With r2SCAN+rVV10, we obtain for TaNb3O8 (Pmmm) (+1.5% biaxial strain in the (001) plane) an average DOS within approximately ±0.4 eV of the Fermi level of 0.460 states/eV per atom.

With PBE, we obtain for ZrTa3Si2 (Pmc21) (+1.5% biaxial strain in the (001) plane) an average DOS within approximately ±0.4 eV of the Fermi level of 0.598 states/eV per atom, an elastic strain energy of 7.807 meV per atom and a half-trace of the in-plane stress tensor (compression negative) of 4.773 GPa.

With PBE, we obtain for Nb1 Si8 Ta2 Ti1 (Pmm2) an average DOS within approximately ±0.4 eV of the Fermi level of 0.427 states/eV per atom.

Calculations on Re1 S3 Se1 Ti1 (P3m1) with PBE+D3(BJ) (remark: doubtful) yield an average DOS within approximately ±0.4 eV of the Fermi level of 0.541 states/eV per atom and a spin polarization near E_F of 14.90 %.

With revPBE, we obtain for Fe2 Mn1 Ni7 Pt2 (Pmmm) an average DOS within approximately ±0.4 eV of the Fermi level of 0.823 states/eV per atom, a spin polarization near E_F of -37.85 % and a largest atomic spin magnetic moment of 3.490 Bohr magnetons.

Calculations on Cr5 Se8 (P-3m1) (at 2 GPa) with PBEsol yield an average DOS within approximately ±0.4 eV of the Fermi level of 0.467 states/eV per atom, a spin polarization near E_F of 65.64 % and a largest atomic spin magnetic moment of 2.663 Bohr magnetons.

Calculations on MoReS3Se (P-6m2) (+3% biaxial strain in the (0001) plane, other dimensions held) with WC yield an average DOS within approximately ±0.4 eV of the Fermi level of 0.495 states/eV per atom.

With PBEsol, we obtain for Ti3WCo8 (R3m) an average DOS within approximately ±0.4 eV of the Fermi level of 1.468 states/eV per atom, a largest atomic spin magnetic moment of 0.001 Bohr magnetons and a spin polarization near E_F of -1.01 %.

Calculations on Ag1 Al1 Cu2 (P3m1) (on the lattice of AgCu2Sn) with r2SCAN (remark: doubtful) yield an average DOS within approximately ±0.4 eV of the Fermi level of 0.265 states/eV per atom.

Calculations on Si8 Ti3 V1 (Amm2) (-1.6% biaxial strain in the (001) plane) with SCAN yield an average DOS within approximately ±0.4 eV of the Fermi level of 0.331 states/eV per atom.

Calculations on Mo2 S8 Ta1 W1 (Pmm2) (-0.8% uniaxial strain along [001]) with PBE+D3(BJ) yield an average DOS within approximately ±0.4 eV of the Fermi level of 0.231 states/eV per atom, an elastic strain energy of 0.812 meV per atom and an applied uniaxial stress (σ > 0 for tension) of -1.747 GPa.

Calculations on Nb1 O8 Ta1 W2 (Pm) (+3% uniaxial strain along [001]) with LDA yield an average DOS within approximately ±0.4 eV of the Fermi level of 0.393 states/eV per atom.

Calculations on B1 CdO with PBE+D3(BJ) (remark: doubtful) yield an average DOS within approximately ±0.4 eV of the Fermi level of 0.044 states/eV per atom.

With PBE, we obtain for Au4 Bi1 In7 (Amm2) (+1.6% biaxial strain in the (100) plane) an average DOS within approximately ±0.4 eV of the Fermi level of 0.363 states/eV per atom and a half-trace of the in-plane stress tensor (compression negative) of 1.207 GPa.

With r2SCAN+D3(BJ), we obtain for Mo3 Re1 S4 Se4 (Pm) (+2.4% biaxial strain in the (001) plane) an average DOS within approximately ±0.4 eV of the Fermi level of 0.260 states/eV per atom, an elastic strain energy of 11.76 meV per atom and a half-trace of the in-plane stress tensor (compression negative) of 4.077 GPa.

With PBE+D3(BJ), we obtain for NbMoReWS8 (Pmm2) (+2% biaxial strain in the (010) plane, other dimensions held) an average DOS within approximately ±0.4 eV of the Fermi level of 0.344 states/eV per atom, an elastic strain energy of 9.294 meV per atom and a half-trace of the in-plane stress tensor (compression negative) of 4.500 GPa.